compound; symmetry; functional; remark; magnetic moment per atom [μB per atom]
Ta10As3Se2; Cmme, #67; r²SCAN; -; 0.0
Ir2Sc2Sr3Ba3O12; R32, #155; r²SCAN; -; 0.0
BiCeOS2; R-3m, #166; r²SCAN+rVV10; -; 0.0
Cs2GaBTe5; P-1; r²SCAN+rVV10; -; 0.0
PaSiSe; I4/mmm, #139; r²SCAN; the magnetic order is undecided; 0.1
K2H(CN); R3m, #160; r²SCAN+rVV10; -; 0.0
Au2MgP2S6; C2, #5; r²SCANh; -; 0.0
AgPSF2; P21/c; r²SCAN; -; 0.0
TiHf2Li6N6; P-31m, #162; r²SCAN; -; 0.0
Mg2SrN2; P-3m1, #164; HSE; -; 0.0
Pt15Ru8Hf5B4; P-6m2, #187; r²SCAN; the magnetic order is undecided; 0.0
Ca2GeN2; P42/mbc, #135; r²SCAN; -; 0.0
Ge7SbTe6; R-3, #148; r²SCAN+rVV10; -; 0.0
Ba2SrGe2O7; I4/mmm; r²SCAN; -; 0.0
Ga5ZnPt6; P-62m, #189; GGA-PBEsol; -; 0.0
post-titanite CaGe2O5; -; r²SCANh; -; 0.0